Computed values

Crystal & Case & Theory & Remark & Log10 of the Eyring rate per bond in s⁻¹ (80 °C, 1 mol/L of etchant) & Log10 of the Eyring rate per bond in s⁻¹ (160 °C, 1 mol/L of etchant) \\
\hline
the aqueous cleavage of the Si-N bond of Si(OH)3-NHSiF3 (a cluster model of silicon nitride) by H3PO4 & 3 further explicit waters, etchant at 1 mol/L, associative path & ωB97M-V/C-PCM//B3LYP-D4 & this method missed its lab check; the change with temperature is unreliable; ωB97M-V's Si-N barriers are far below those from measured etch rates & 0.0 & 0.3 \\